Calculated properties

[r²SCAN] TiCrAs (P-62m), Al substituting for As (next to 6 Cr and 3 Ti), 1 in 9 (remark: doubtful: it relaxed to a cell whose proportions differ from the given one's by over 8%): substitution energy = -0.58 eV
[r²SCAN] As2Ba2Ge (No. 14), Sb on the As site (site 2 of 2), 1 in 16: substitution energy = 0.42 eV